First-principles data

| crystal | space group | case | functional | remark | result |
|---|---|---|---|---|---|
| PtSeTe(11-20) | P3m1 | 5.9 Å thick film | DFT (PBEsol) | - | density of states within about 0.2 eV of the Fermi energy 0.335 states/eV per atom |
| NaTl-type ZnLi(111) | Fd-3m | 10.7 Å thick film | revPBE | doubtful: the k-mesh, or the interpolation on it, may be too coarse | density of states within about 0.2 eV of the Fermi energy 0.371 states/eV per atom |
| MgZnO2 | - | (010) film, about 11 Å thick ({10-10} on the underlying hexagonal axes), with Cu for the outermost Mg | PW91 | - | density of states within about 0.2 eV of the Fermi energy 0.314 states/eV per atom; spin polarisation in the vicinity of the Fermi level -24.81 %; maximum site-projected spin moment 0.379 μ_B |
| CoPdAs | Pnma | (001) surface, 10.4 Å film | DFT (PBE) | doubtful | density of states within about 0.2 eV of the Fermi energy 0.607 states/eV per atom |